First-principles data

Calculations on the B-O scission intermediate (B2O3 model cluster: B(OH)2-OB(OH)2, etching species: HF2⁻, solvent: water) (3 further explicit waters, etchant at 1 mol/L, associative path; at this point: adduct) with ωB97M-V/SMD//B3LYP-D4 yield a Wiberg index of the scissile B–O bond to the leaving group of 0.73, an intrinsic atomic orbital (IAO) charge on the B center of 0.95 e, an IAO-derived partial atomic charge on the O being displaced of -0.78 e and a Wiberg index of the B–F bond just formed of 0.63. Calculations on the first intermediate in the aqueous cleavage of the B-O bond of B(OH)F-OSi(OH)3 (a cluster model of borosilicate glass) by water (helped by H3PO4) (3 further explicit waters, etchant at 1 mol/L, associative path; at this point: adduct) with ωB97M-V/SMD//B3LYP-D4 yield a Wiberg index of the scissile B–O bond to the leaving group of 0.82, an intrinsic atomic orbital (IAO) charge on the B center of 0.97 e and an IAO-derived partial atomic charge on the O being displaced of -0.89 e. With ωB97M-V/SMD//B3LYP-D4, we obtain for the first transition state in the aqueous cleavage of the B-O bond of B(OH)2-OSi(OH)3 (a cluster model of borosilicate glass) by water (helped by NH4⁺) (3 further explicit waters, etchant at 1 mol/L, associative path; at this point: B-O forms) a Wiberg index of the scissile B–O bond to the leaving group of 0.90, an intrinsic atomic orbital (IAO) charge on the B center of 0.93 e, an IAO-derived partial atomic charge on the O being displaced of -0.88 e and a B-O WBO (bond being formed) of 0.27. With ωB97M-V/SMD//B3LYP-D4, we obtain for the second transition state in the aqueous cleavage of the B-O bond of B(OH)F-OSi(OH)3 (a cluster model of borosilicate glass) by OH⁻ (3 further explicit waters, etchant at 1 mol/L, associative path; at this point: B-O breaks) a Wiberg index of the scissile B–O bond to the leaving group of 0.17, an intrinsic atomic orbital (IAO) charge on the B center of 0.98 e and an IAO-derived partial atomic charge on the O being displaced of -1.03 e. With ωB97M-V/SMD//B3LYP-D4, we obtain for the second intermediate in the aqueous cleavage of the B-O bond of B(OH)2-OSi(OH)3 (a cluster model of borosilicate glass) by water (helped by H2SO4) (3 further explicit waters, etchant at 1 mol/L, its parts already together, associative path; at this point: adduct) a Wiberg index of the scissile B–O bond to the leaving group of 0.55, an intrinsic atomic orbital (IAO) charge on the B center of 0.91 e and an IAO-derived partial atomic charge on the O being displaced of -0.78 e. Calculations on the first transition state in the aqueous cleavage of the B-O bond of [B(OH)3-OSiH3]⁻ (a cluster model of borosilicate glass) by H3PO4 (3 further explicit waters, etchant at 1 mol/L, dissociative path; at this point: B-O breaks) with ωB97M-V/SMD//B3LYP-D4 yield a Wiberg index of the scissile B–O bond to the leaving group of 0.37, an intrinsic atomic orbital (IAO) charge on the B center of 0.89 e and an IAO-derived partial atomic charge on the O being displaced of -0.81 e. With ωB97M-V/SMD//B3LYP-D4, we obtain for the second transition state in the aqueous cleavage of the B-O bond of B(OH)2-OSi(OH)3 (a cluster model of borosilicate glass) by water (helped by F⁻) (3 further explicit waters, etchant at 1 mol/L, associative path; at this point: H transfer) a Wiberg index of the scissile B–O bond to the leaving group of 0.79, an intrinsic atomic orbital (IAO) charge on the B center of 0.90 e and an IAO-derived partial atomic charge on the O being displaced of -0.91 e. Calculations on the first transition state in the aqueous cleavage of the B-O bond of B(OH)2-OSi(OH)3 (a cluster model of borosilicate glass) by HF with H3O⁺ (3 further explicit waters, etchant at 1 mol/L, its parts already together, associative path; at this point: B-F forms and H transfer) with ωB97M-V/SMD//B3LYP-D4 yield a Wiberg index of the scissile B–O bond to the leaving group of 0.88, an intrinsic atomic orbital (IAO) charge on the B center of 0.95 e, an IAO-derived partial atomic charge on the O being displaced of -0.88 e and a B-F WBO (bond being formed) of 0.27.